Relaxed structures from a DFT study of these cases:
- a 2-atom Mg cluster on bare θ-TaN(0001), ending in Ta
- a single Mg adatom on bare θ-TaN(0001), ending in Ta
- a 3-atom Mg cluster on bare θ-TaN(0001), ending in Ta
- a 4-atom Mg cluster on bare θ-TaN(0001), ending in Ta

They can include metastable forms and reference structures, such as a clean host or a free molecule. Learned potentials proposed many of the starting structures, and made any amorphous part.

A slab (Mg4N36Ta48, net moment 1.2 μB), relaxed in RPBE with the first 36 atoms held:
88
Lattice="10.1499 0 0 -5.0749 8.79 0 0 0 27.1" pbc="T T F"
Ta 0 0 2
Ta 5.075 0 2
Ta 2.537 1.465 2
Ta 7.612 1.465 2
Ta 0 2.93 2
Ta 5.075 2.93 2
Ta -2.538 4.395 2
Ta 2.537 4.395 2
Ta 0 5.86 2
Ta 5.075 5.86 2
Ta -2.538 7.325 2
Ta 2.537 7.325 2
N 3.383 0 3.44
N 8.458 0 3.44
N 0.846 1.465 3.44
N 5.921 1.465 3.44
N -1.692 2.93 3.44
N 3.383 2.93 3.44
N 0.846 4.395 3.44
N 5.921 4.395 3.44
N -1.692 5.86 3.44
N 3.383 5.86 3.44
N -4.229 7.325 3.44
N 0.846 7.325 3.44
Ta 0 0 4.88
Ta 5.075 0 4.88
Ta 2.537 1.465 4.88
Ta 7.612 1.465 4.88
Ta 0 2.93 4.88
Ta 5.075 2.93 4.88
Ta -2.538 4.395 4.88
Ta 2.537 4.395 4.88
Ta 0 5.86 4.88
Ta 5.075 5.86 4.88
Ta -2.538 7.325 4.88
Ta 2.537 7.325 4.88
N 3.382 0 6.346
N 8.457 0 6.346
N 0.844 1.463 6.345
N 5.921 1.466 6.346
N -1.692 2.93 6.346
N 3.382 2.931 6.346
N 0.847 4.395 6.346
N 5.923 4.395 6.345
N -1.691 5.86 6.346
N 3.383 5.859 6.347
N -4.229 7.324 6.346
N 0.845 7.327 6.345
Ta 5.073 0.003 7.812
Ta 2.537 1.465 7.811
Ta 7.612 1.465 7.811
Ta 0 2.929 7.81
Ta 5.075 2.931 7.811
Ta -2.535 4.395 7.812
Ta 2.537 4.395 7.82
Ta 0 5.861 7.81
Ta 5.075 5.859 7.811
Ta -2.538 7.325 7.812
Ta 2.537 7.325 7.811
Ta 5.073 8.787 7.812
N 0.837 1.448 9.241
N 0.845 4.395 9.249
N 5.939 4.395 9.243
N 0.837 7.342 9.242
N 8.455 0.001 9.252
N 5.923 1.468 9.252
N -1.691 2.926 9.251
N 3.383 2.929 9.25
N -1.69 5.864 9.252
N 3.383 5.861 9.251
N -4.227 7.322 9.253
N -1.695 8.789 9.252
Ta 2.513 1.46 10.722
Ta 7.613 1.466 10.738
Ta 0.01 2.904 10.719
Ta 5.089 2.951 10.722
Ta 5.089 5.84 10.723
Ta 0.01 5.886 10.718
Ta -2.537 7.324 10.738
Ta 2.513 7.329 10.723
Ta 5.057 0.033 10.755
Ta -2.5 4.395 10.755
Ta 2.534 4.394 10.77
Ta 5.057 8.757 10.754
Mg 3.54 2.656 13.227
Mg 0.363 4.397 13.235
Mg 3.517 6.1 13.226
Mg 2.373 4.36 15.486
